DFT-HSE06 gives S on O's site next to Sn on Hf's site in monoclinic HfO2 (P21/c) (in its lowest form at each charge) (remark: its two charges lie on unlike sites or axes; not checked against measurements) a charge-state transition level (0/2-) referenced to the VBM of 4.59 eV, a dε(0/-2)/dP, referenced to the VBM of 30 meV/GPa and a pressure coefficient of the depth of the (0/-2) charge transition level below the conduction band edge of -29 meV/GPa.
DFT-r2SCAN predicts that B on Si's site next to a vacancy of Si in zinc-blende SiGe (F-43m) (an ordered alloy, net spin 1 μB at charge 0 and 2 μB at charge -1) (remark: the spin is unsure; this method missed its lab check) has a charge-state transition level (0/-) referenced to the VBM of 0.24 eV and a charge-state transition level (0/-) under the CBM of 0.53 eV.
r2SCAN with HSE06 band edges predicts that interstitial Pt in MgZn3Se4 (P-43m) (an ordered alloy) (remark: a lower state may be missing; spin-orbit coupling matters here, and is left out; less sure for a partly filled d or f shell; the host's gap may be too narrow) has a charge-state transition level (2+/+) referenced to the VBM of 0.33 eV, a charge-state transition level (2+/+) under the CBM of 2.31 eV, a charge-state transition level (+/0) referenced to the VBM of 0.72 eV and a charge-state transition level (+/0) under the CBM of 1.92 eV.
r2SCAN with HSE06 band edges gives interstitial Mo in rutile TiO2 (P42/mnm) (remark: a lower state may be missing; less sure for a partly filled d or f shell; the host's gap is unsure) a charge-state transition level (2+/+) referenced to the VBM of 2.68 eV, a charge-state transition level (2+/+) under the CBM of 0.70 eV, a charge-state transition level (+/0) referenced to the VBM of 2.93 eV and a charge-state transition level (+/0) under the CBM of 0.45 eV.
DFT-r2SCAN gives an In-on-P antisite in zinc-blende InP (N↑ − N↓ equivalent to 3 μB at q = +1 and 2 μB at q = 0) (remark: this method missed its lab check) a charge-state transition level (+/0) referenced to the VBM of 0.45 eV and a charge-state transition level (+/0) under the CBM of 0.58 eV.
dielectric-dependent range-separated hybrid r2SCAN gives an intralayer S interstitial in free-standing monolayer Janus 2H-MoSSe (remark: the same atoms are lower as another defect; a charge is only barely stable; such values missed their lab check) a charge-state transition level (2+/+) referenced to the VBM of 0.12 eV, a charge-state transition level (2+/+) under the CBM of 2.47 eV and a defect level ε(+2/+1) with respect to the vacuum level of -6.21 eV.
DD-r2SCAN predicts that a defect pair of Mg incorporated on the Ga sublattice and Li incorporated on the Ga sublattice in wurtzite GaN (No. 186) (ground-state structure at each charge state q) (remark: the pair may not be bound; not checked against measurements) has a charge-state transition level (2-/3-) referenced to the VBM of 2.29 eV, a dε(-2/-3)/dP, referenced to the VBM of 2 meV/GPa and a pressure coefficient of the depth of the (-2/-3) charge transition level below the conduction band edge of 35 meV/GPa.
DD-r2SCAN gives a defect pair of La incorporated on the Zr sublattice and Cl incorporated on the O sublattice in monoclinic ZrO<sub>2</sub> (No. 14) (ground-state structure at each charge state q) (remark: not checked against measurements) a charge-state transition level (0/-) referenced to the VBM of 5.38 eV, a dε(0/-1)/dP, referenced to the VBM of 23 meV/GPa and a pressure coefficient of the depth of the (0/-1) charge transition level below the conduction band edge of -21 meV/GPa.